gaseous W(CO)5(SMe2), name: pentacarbonyl(dimethyl sulfide)tungsten / binary-encounter-Bethe (BEB) theory on G0W0 levels//ωB97X-D3(BJ) (remark: not checked against measurements) / total electron-impact ionization cross section at 8 eV 0.269 Å² / total electron-impact ionization cross section at 10 eV 1.57 Å² / total electron-impact ionization cross section at 12 eV 2.96 Å² / total electron-impact ionization cross section at 15 eV 5.22 Å² / total electron-impact ionization cross section at 20 eV 11.6 Å² / total electron-impact ionization cross section at 30 eV 21.3 Å²
hexagonal La2O3 in P-3m1, Ni on La's site, charge -2, spin 1/2, about C1 symmetry, nucleus: O with 1 Ni at 1.94 Å and 3 La at 2.37 to 2.43 Å, 1.94 Å from the atom with the most spin, mean of 2 alike / PBEsol on HSE06 geometries / isotropic ¹⁷O hyperfine coupling a -4.01 MHz / axial ¹⁷O hyperfine coupling b (A∥ = a + 2b) -4.73 MHz / quadrupole coupling eQVzz/h of ¹⁷O -2.93 MHz / net spin on the atom (in its Voronoi cell) 0.024 electrons
amorphous indium-gallium oxide (1:2 In:Ga), O atom (bonded to 1 In and 2 Ga; 3.34 Å from the defect) at an O vacancy holding one H (charge +1; as H on metal; the missing O was bonded to 1 In and 3 Ga; nearest metals Ga at 1.9 Å, Ga at 1.9 Å, Ga at 2.4 Å, In at 2.7 Å and Ga at 3.2 Å) / DFT (r2SCAN) (remark: not checked against measurements; a learned potential made the glass; without the cell's charged background, about 0.2 eV higher per unit of positive charge; with the core hole its sign may differ) / initial-state O 1s binding-energy shift (relative to its element's mean in the defect-free film) -0.10 eV / initial-state O 1s binding-energy shift (relative to the same atom without the defect) 0.10 eV
α-cristobalite SiO₂(101) slab bearing 4.9 single silanols (≡Si-OH) per square nanometer of surface, band of the symmetric C-H stretch of CH3 bonded to C (6 modes per cell) at the reacting site after the step O-H* + Hf(OiPr)4 → O-Hf(OiPr)3* + iPrOH, 1.6 nm² cell / DFT-PBEsol (remark: such values missed their lab check in r2SCAN+rVV10; another conformer than in r2SCAN+rVV10; the product may have lower forms) / harmonic wavenumber (intensity-weighted mean) 2944 cm-1
reaction Ni(acac)2(g) + 5 Al(CH3)3(g) + 2 H2(g) → NiAl3(s) + 2 AlH2(acac)(g) + 15 CH3(g), acac: acetylacetonate / RPBE//rev-vdW-DF2 (remark: this method missed its lab check, putting depositions too far uphill) / electronic reaction energy 20.97 eV / reaction free energy with each gas at 1 bar (200 °C) 13.83 eV / reaction free energy with each gas at 1 bar (300 °C) 12.61 eV / reaction free energy with each gas at 1 bar (400 °C) 11.40 eV
the reaction Si2H6* → 2 SiH3* on Si-terminated CoSi2(111) precovered with 2.7 (Cp) per nm², 1.49 nm² cell / harmonic transition-state theory on rev-vdW-DF2 (remark: this method missed its lab check on clean surfaces' barriers; the barrier may be far too high, as the path may not begin at the reactant's lowest pose; the layer rearranges into a higher form than its reference, and a lower one may exist; the search may have missed a lower arrangement of the layer) / log10 of the forward rate constant in s⁻¹ (200 °C) -6.0 / log10 of the forward rate constant in s⁻¹ (300 °C) -3.0 / log10 of the forward rate constant in s⁻¹ (400 °C) -0.9 / log10 of the backward rate constant in s⁻¹ (300 °C, per site at unit coverages) -7.9 / log10 of the reaction probability per collision from the gas (300 °C, if the layer doesn't block it) -15.2
TiSi₂ in Cmcm, No. 63, Br hopping between interstitial positions, at rest Br takes a site of Si and pushes that atom out, at the highest saddle for diffusion within the (010) plane, Br next to 8 Si and 2 Ti, host Si displaced off the lattice sites / DFT (r2SCAN) / shortest Br-Si distance 2.47 Å / shortest Br-Ti distance 2.50 Å / distance of Br from the nearest ideal Si site (a vacated one) 1.25 Å / length of Br's hop 2.03 Å
the gas-phase protolysis Ta(CH3O)2Cl3 + CH3OH → Ta(CH3O)3Cl2 + HCl / ωB97X-D3(BJ) / reaction entropy at 298 K and 1 bar -16.2 J/(mol K) / zero-point contribution to the reaction enthalpy -11.0 kJ/mol
clean (100) surface of silicon with p(2×2) ordering of buckled dimers, surface Si atom (bonded to 3 Si, and to Ti of the adsorbate; 0.4 Å below the adsorbate-free surface's top heavy atom) beside intact adsorbed TiI4, coverage 0.85 per nm² / PBEsol ΔSCF on r2SCAN+rVV10 geometries (remark: its lab check passed, but had no case like this; at best metastable, as a reacted form is lower; less sure, as electrons probably drifted into a level that the hole pulls down) / core-level Si 2p3/2 binding energy (from the vacuum level of the adsorbate-free surface, calibrated to one measured line) 104.07 eV / core-level Si 2p3/2 binding-energy shift (relative to the substrate's own line) -0.27 eV
ZnTe in F-43m, interstitial Mn / r2SCAN+rVV10 / Bader charge of the Mn atom (defect charge +2) 1.02 e
interstitial hydrogen in amorphous InGaZnO₄, 168-atom sample no. 4 / HSE06 (relaxed in HSE06) + transition-state theory with r2SCAN prefactors (remark: a learned potential made the glass; the activation energy is too high, to judge by measurements) / log10 of the diffusivity's Arrhenius prefactor in cm²/s (charge +1, 100 to 400 °C) -0.6
(0001)-oriented beta-Si₃N₄ with surface concentrations of 6.0 NH₂/nm2 and 6.0 NH/nm2, reaction N-H* + AlMeCl2 → N-AlCl2* + CH4 (first ligand exchange), 1.50 nm² cell / r2SCAN+rVV10 (remark: charges from the smooth valence density) / Bader charge of the reacting N atom at the transition state -1.89 e / Bader charge of the reacting H atom at the transition state 0.32 e / Bader charge of the reacting Al atom at the transition state 2.39 e / Bader charge of the reacting C atom at the transition state -0.59 e
bare AlN(10-10) surface, surface N atom (bonded to 2 Al, and to Ti of the adsorbate; 0.3 Å above the adsorbate-free surface's top heavy atom) beside the adsorbed product of the step TiCl4 → TiCl3* + Cl*, coverage 1.08 per nm² / HSE06 ΔSCF on r2SCAN+rVV10 geometries (remark: its lab check passed, but had no case like this; the product may have lower forms) / core-level N 1s binding energy (from the vacuum level of the adsorbate-free surface, calibrated to one measured line) 401.52 eV / core-level N 1s binding-energy shift (relative to the substrate's own line) 0.40 eV
O/Ir(111) at θ = 1/4 ML, fcc hollow sites, (2×2), band of the skeletal bend at CH bonded to two C and Ir (the 4th highest in wavenumber of 4 such; 2 modes per cell) at the reacting site after the step RuCp2 → Ru(C5H5)* + C5H5*, 1.0 nm² cell / r2SCAN+rVV10 (remark: such values missed their lab check in r2SCAN+rVV10; the product may have lower forms) / harmonic wavenumber (intensity-weighted mean) 409 cm-1 / harmonic wavenumber with D in place of H 395 cm-1
4H-SiC (P63mc) doped with 7.6×10²⁰ cm⁻³ V (1.56% of the Si sublattice), periodic array of neutral dopants, site beside 4 C (quasi-cubic), at the undoped r2SCAN lattice, site symmetry m, no spin-orbit coupling / HSE06 on r2SCAN geometries (remark: not checked against measurements; another form is close in energy, and other methods may prefer it; one dopant per cell can't show mixed charge states) / number of free carriers per dopant in the host's bands 0.00
P_In near the Al₂O₃/In-terminated InP(001) interface, 0.9 Å into the InP from interface 1, the upper cation-terminated (001) face of InP against Al2O3, at a site bonded to 2 O + 2 P / hybrid DFT (HSE06) (remark: one site in one model) / net spin moment (charge state -1) 1 μB / length of the P atom's shortest bond, to O (charge state -1) 1.535 Å / intrinsic atomic orbital (IAO) charge of the P atom (charge state -1) 1.34 e / largest Hirshfeld spin of one atom, on P (charge state -1) 0.17 μB
GeAsSe in Pnna, interstitial Pd / r2SCAN+rVV10 with HSE06 band edges (remark: a lower state may be missing; less sure for a partly filled d or f shell) / transition level above valence band (+2/+1) 0.45 eV / transition level below conduction band (+2/+1) 1.82 eV / transition level above valence band (+1/0) 0.74 eV / transition level below conduction band (+1/0) 1.53 eV
rock-salt MgO, Na-Sc pair (Na_Mg–Sc_Mg), charge 0, atom: Na with 6 O at 2.19 to 2.24 Å, part of the defect / r2SCAN ΔSCF (remark: such values missed their lab check, which had only other elements) / core-level Na 1s binding-energy shift (relative to Na on Mg's site at charge -1) 0.51 eV / initial-state part of the Na 1s shift (relative to Na on Mg's site at charge -1) 0.53 eV / final-state (screening) part of the Na 1s shift (relative to Na on Mg's site at charge -1) -0.02 eV
atomic fluorine incorporated interstitially in tetragonal MoSi₂ just below its Si-terminated (112) facet, the most weakly bound atom of an adsorbed layer of 9.7 F atoms/nm² (8 per cell), with the others left on the surface, most stable site up to 2.15 Å deep / rev-vdW-DF2 / vibrational frequency of F in the fixed host (lowest of three modes) 245 cm⁻¹ / vibrational frequency of F in the fixed host (middle of three modes) 320 cm⁻¹ / vibrational frequency of F in the fixed host (highest of three modes) 468 cm⁻¹
amorphous Ga-Zn oxide (Ga:Zn = 1:2), O atom (of a hydroxyl; neighbours Ga at 1.92 Å (which has 4 O), Zn at 2.03 Å (4 O), Zn at 2.25 Å (5 O); H at 0.982 Å; 0.98 Å from the defect) at an O vacancy holding two H (charge +2; as one H on metal and a hydroxyl; the missing O was bonded to 4 Zn; nearest metals Zn at 1.8 Å, Zn at 1.9 Å, Zn at 2.1 Å, Zn at 2.4 Å and Zn at 3.4 Å) / HSE06 on r2SCAN geometries (remark: such values missed their lab check; a learned potential made the glass) / quadrupole coupling C_Q of ¹⁷O -5.65 MHz / field-gradient asymmetry η 0.62
distorted cubic TaN(100) without adsorbates, F atom (bonded to B, and to Ta of the surface; one of 2 alike) of intact adsorbed BF3, coverage 0.65 per nm² / r2SCAN ΔSCF on r2SCAN+rVV10 geometries (remark: its lab check passed, but had no case like this; the thin slab distorts; the surface is metastable, as it has a lower form; the slab is probably too thin, so it may be 0.4 eV off) / core-level F 1s binding energy (from the Fermi level, calibrated to one measured line) 687.05 eV
gaseous Co(allyl), name: (allyl)cobalt / B2GP-PLYP-D3(BJ)//ωB97X-D3(BJ) (remark: not checked against measurements; this method's vertical and adiabatic electronic energies are in an impossible order, so at least one is poor) / vertical electron affinity 0.31 eV
reconstructed m-HfO₂(001) with S_O substitutions at 11.4 nm⁻², introduced after reconstruction of the bare surface, recoil ejection of S from the surface, kick along the outward normal to the S atom, which has 6 S-Hf bonds to the surface and lies 1.84 Å below the highest atom, 1.06 nm² cell at 0 K / HSE06 on r2SCAN geometries (remark: not checked against measurements) / frozen-atom removal energy (to take neutral S far away with every atom frozen) 6.45 eV
Ni₂Si in Pnma, No. 62, S interstitial (Sᵢ), most stable site, S next to 4 Ni and 2 Si, S taken from S2 gas / DFT (r2SCAN) (remark: not checked against measurements; the small cell strains the interstitial, raising its energy) / solution energy (without zero-point energy) 3.84 eV / solution energy (with zero-point energy) 3.88 eV
the gas-phase dissociation BMe3(OMe2) → BMe3 + Me2O / PBE0-D3(BJ)//ωB97X-D3(BJ) (remark: not checked against measurements) / bond dissociation energy at 0 K 0.13 eV
perovskite-phase SrZrO₃ with Ge occupying 1 of the Zr sites in 8 formula units, stress-free, space group P-1 / r2SCAN+rVV10 (remark: not checked against measurements) / largest displacement of O from its ideal site 0.52 Å
ordered Hf₀.₅Zr₀.₅O₂ in Pc, No. 7, Y-vacancy pair (Y_Zr–Va_O), polar orthorhombic phase, Hf and Zr in alternate (001) planes, charge +2, spin 1/2, on the O site with 1 Hf and 2 Zr at a mean 2.11 Å, about C1 symmetry, nucleus: Zr with 7 O at 2.02 to 2.27 Å, 3.07 Å from the atom with the most spin / hybrid DFT (HSE06) (remark: the isotropic part is numerically unsure by about 3 MHz; the isotropic part lacks core polarization) / principal ⁹¹Zr hyperfine value (smallest in size) 3.31 MHz / principal ⁹¹Zr hyperfine value (middle in size) 3.96 MHz / principal ⁹¹Zr hyperfine value (largest in size) 4.23 MHz
vacant O site near the interface of (001)-oriented monoclinic HfO₂ on amorphous SiO₂, 2.2 Å into the amorphous SiO2 from interface 1, total charge 0, reaction: among the atoms of Si-Si + NH3, a step that breaks Si-Si and N-H and forms Hf-O, Hf-N, Hf-O, Si-O and Si-H / DFT (r2SCAN) (remark: one path at one site in one model; a more direct path may be much lower; not checked against measurements) / forward barrier 0.79 eV / reverse barrier 3.05 eV
reactant complex of the gas-phase abstraction Ru(cymene)(tmm) + F → Ru(cyclo[C(C(CH3)2)CHCHC(CH3)CHCH])(tmm) + HF, doublet; cymene: p-cymene, tmm: trimethylenemethane / ωB97X-D3(BJ) / entropy at 298 K and 1 bar relative to the separated reactants -113.1 J/(mol K) / Ru-F distance (additional bond between the two reactants) 2.03 Å / Ru-F Mayer bond order (additional bond between the two reactants) 0.53 / total Hirshfeld charge on the first reactant's atoms 0.40 e / net spin population on the first reactant's atoms 0.94
In(CH3)3* on clean GaP(110), coverage 0.80 per nm², reacted: split into InC2H6 (on P) and CH3 (on Ga), 1 In-C bond opened / rev-vdW-DF2//r2SCAN+rVV10 (remark: the same calculation in r2SCAN+rVV10 missed its lab check; other products may be lower) / reactive adsorption energy from the gas (negative if exothermic) -1.71 eV
ordered Ga₀.₅Al₀.₅Sb in P-4m2, No. 115, Pt substitutional on Ga (Pt_Ga), an ordered alloy, with the pure elements as reservoirs / hybrid DFT (HSE06) (remark: a lower state may be missing; a hybrid suits this metal reservoir poorly; not checked against measurements) / formation energy with Fermi level at valence band top (charge +1) 1.26 eV / formation energy with Fermi level at valence band top (charge 0) 1.38 eV
c-In₂O₃, Ti-Zn pair (Ti_In–Zn_In), in its lowest form at each charge / DFT (r2SCAN) (remark: not checked against measurements) / relaxation volume (charge 0) -10.4 Å³ / slope of the formation energy with tensile biaxial strain in the (001) plane (charge 0, minimum over orientations) 97 meV/% / slope of the formation energy with tensile biaxial strain in the (001) plane (charge 0, maximum over orientations) 119 meV/% / slope of the formation energy with tensile strain under uniaxial stress along [110] (charge 0, minimum over orientations) 15 meV/% / slope of the formation energy with tensile strain under uniaxial stress along [110] (charge 0, maximum over orientations) 66 meV/%